Simulation summary

According to TASK, a single O vacancy near where noncrystalline Al2O3 meets the (11-20) face of ZnO (2.1 Å deep in the a-Al2O3 layer measured from interface 1, bonded to 3 Al) (remark: one site in one model; one charge is only metastable; a charge may be bound only by the small cell; the same calculation in HSE06 missed its lab check) has an ε(+1/0) − E_VBM, ZnO of 2.54 eV.